1. reaction Ru(dmpd)2(g) + 3 H2(g) → Ru(s) + 7 C2H4(g), dmpd: 2,4-dimethylpentadienyl: ωB97M(2) with measured sublimation enthalpies (remark: the same calculation in ωB97M-V missed its lab check) heat of reaction at 298 K (ΔH) 2.85 eV